DFT results

trigonal Ca4Mn2As2Se3 (No. 164)
functional: r²SCAN+rVV10
atomic volume: 24 Å³/atom

monoclinic Ru2GeSi (No. 4)
functional: DFT (r2SCAN)
atomic volume: 14 Å³/atom

cubic CdO2 (Pa-3)
functional: r²SCAN+rVV10
atomic volume: 12 Å³/atom

tetragonal Ra2YPaO6 (No. 87)
functional: hybrid DFT (HSE06)
atomic volume: 17 Å³/atom